Within DFT (r2SCAN), AuIn2Sn2Sb (R-3m) is found to have a mean atomic volume of 25.7 Å3/atom.

LaAlPbGe (P3m1) was studied in DFT (r2SCAN), where its density of states N(E) averaged over approximately E_F ± 0.4 eV equals 0.456 states/eV per atom, its highest Γ-point phonon frequency of the simulation cell equals 290.4 cm-1 and its E_mix (ref. LaAlGe2 and LaAlPb2, both P-3m1) equals 53.94 meV atom⁻¹.